Calculated properties

| Crystal | Case | Functional | Remark | one-third of the trace of the ¹H hyperfine tensor [MHz] | ¹H A-tensor principal value (smallest by absolute value) [MHz] | Intermediate-magnitude principal value of the ¹H hyperfine tensor [MHz] | ¹H hyperfine coupling tensor principal component (largest in magnitude) [MHz] |
|---|---|---|---|---|---|---|---|
| amorphous gallium zinc oxide with an atomic Ga:Zn ratio of 1:2 | H atom (neighbours Zn at 1.62 Å (which has 2 O), Zn at 1.69 Å (3 O); nearest O at 2.67 and 2.75 Å) at an O vacancy holding one H (charge 0; as H on metal; the missing O was bonded to 1 Ga and 2 Zn; nearest metals Zn at 1.2 Å, Ga at 1.7 Å, Zn at 2.5 Å, Zn at 3.3 Å and Ga at 3.4 Å) | LAK on r2SCAN geometries | not checked against measurements; a learned potential made the glass; it may ionize in a larger cell; this form is never the stable one in HSE06 | 205 | 198 | 200 | 217 |
| amorphous indium gallium oxide with an atomic In:Ga ratio of 1:2 | H atom (neighbours Ga at 1.62 Å (which has 4 O), Ga at 1.93 Å (5 O); nearest O at 2.44 and 2.59 Å) at an O vacancy holding one H (charge 0; as H on metal; the missing O was bonded to 3 Ga; nearest metals Ga at 1.6 Å, Ga at 2.2 Å, Ga at 2.6 Å, Ga at 2.8 Å and Ga at 3.1 Å) | r2SCAN meta-GGA | not checked against measurements; a learned potential made the glass; this form is never the stable one in HSE06 | 27.7 | 26.6 | 27.0 | 29.4 |
| amorphous indium zinc oxide with an atomic In:Zn ratio of 1:1 | H atom (neighbours Zn at 1.64 Å (which has 3 O), In at 1.91 Å (4 O); nearest O at 2.90 and 2.96 Å) at an O vacancy holding one H (charge 0; as H on metal; the missing O was bonded to 1 In and 2 Zn; nearest metals Zn at 1.6 Å, In at 2.1 Å, Zn at 2.3 Å, In at 2.9 Å and Zn at 3.4 Å) | r2SCAN meta-GGA | not checked against measurements; a learned potential made the glass; this form is never the stable one in HSE06 | 44.4 | 40.9 | 41.2 | 51.0 |
| amorphous InGaZnO4 | H atom (neighbours Zn at 1.64 Å (which has 3 O), In at 1.98 Å (5 O); nearest O at 2.70 and 2.76 Å) at an O vacancy holding one H (charge 0; as H on metal; the missing O was bonded to 3 In and 1 Zn; nearest metals Zn at 1.8 Å, In at 2.2 Å, In at 2.4 Å, In at 2.6 Å and Zn at 3.0 Å) | HSE06 on r2SCAN geometries | not checked against measurements; a learned potential made the glass; it may ionize in a larger cell; this form is never the stable one in HSE06 | 5.6 | 4.7 | 5.0 | 7.1 |
| amorphous gallium zinc oxide with an atomic Ga:Zn ratio of 1:1 | H atom (neighbours Ga at 1.55 Å (which has 3 O); nearest O at 2.54 and 2.73 Å) at an O vacancy holding one H (charge 0; as H on metal; the missing O was bonded to 2 Ga and 1 Zn; nearest metals Ga at 1.8 Å, Ga at 1.8 Å, Ga at 3.5 Å, Zn at 3.6 Å and Zn at 3.6 Å) | HSE06 on r2SCAN geometries | not checked against measurements; a learned potential made the glass; this form is never the stable one in HSE06 | 122 | 115 | 117 | 133 |
| In-Ga-Zn oxide (amorphous, 1:3:2 metal atomic ratio) | H atom (neighbours In at 1.73 Å (which has 5 O), In at 2.03 Å (5 O), Ga at 2.16 Å (5 O); nearest O at 2.41 and 2.46 Å) at an O vacancy with one H 4.2 Å away (charge 0; as H on metal; the missing O was bonded to 2 In and 1 Ga; the metals nearest to the vacant site are Ga at 1.9 Å, Zn at 1.9 Å, Zn at 2.3 Å, In at 3.1 Å and Ga at 3.8 Å) | r2SCAN meta-GGA | not checked against measurements; a learned potential made the glass; this form is never the stable one in HSE06 | 6.8 | 6.0 | 6.1 | 8.3 |
| amorphous gallium zinc oxide with an atomic Ga:Zn ratio of 5:1 | H atom (neighbours Ga at 1.61 Å (which has 3 O), Ga at 2.03 Å (4 O); nearest O at 2.61 and 2.63 Å) at an O vacancy holding one H (charge 0; as H on metal; the missing O was bonded to 3 Ga; nearest metals Ga at 2.0 Å, Ga at 2.0 Å, Ga at 2.1 Å, Ga at 3.2 Å and Ga at 3.4 Å) | LAK on r2SCAN geometries | not checked against measurements; a learned potential made the glass; it may ionize in a larger cell; this form is never the stable one in HSE06 | 25.1 | 17.2 | 17.9 | 40.2 |
| amorphous indium gallium oxide with an atomic In:Ga ratio of 1:5 | H atom (neighbours Ga at 1.61 Å (which has 4 O); nearest O at 2.71 and 2.81 Å) at an O vacancy holding one H (charge 0; as H on metal; the missing O was bonded to 1 In and 2 Ga; nearest metals Ga at 1.9 Å, In at 2.2 Å, Ga at 2.3 Å, Ga at 3.1 Å and Ga at 3.5 Å) | LAK on r2SCAN geometries | not checked against measurements; a learned potential made the glass; this form is never the stable one in HSE06 | 2.7 | 1.8 | 1.9 | 4.3 |